Simulation summary

* InBiLi2S4 [P2/c]: r²SCAN, of the electrons alone, at long wavelengths birefringence 0.382, refractive index 3.025